DFT results

Crystal, Space group, Case, Method, Remark, Result, measured
NaTl-type LiIn, -, -, DFT (PBEsol), -, elastic constant C33 43.1 GPa; elastic constant C44 32.1 GPa; elastic constant C66 32.1 GPa, "C44 26.36 GPa (single crystal, 293 K, ultrasonic)"
orthorhombic terbium manganite, -, -, r2SCAN+U, the highest polar mode's, TO phonon at Γ 580 cm⁻¹, -
hexagonal Cs2W3O9(TeO3), P63, -, "optB88-vdW, Reuss's bound, as under hydrostatic pressure", -, bulk modulus 50 GPa, -
orthorhombic EuCdGeS4, Ama2, on the r2SCAN structure, LC-ωPBE, -, computed least direct gap 7.18 eV, band gap 2.5 eV (orthorhombic)